HISS gives tetragonal Sn3Ge5 (space group No. 115) ((110) in-plane biaxial strain of +1.5%) an E(ε) − E(0) of 4.341 meV/atom and a mean biaxial stress (tension positive) of 1.682 GPa.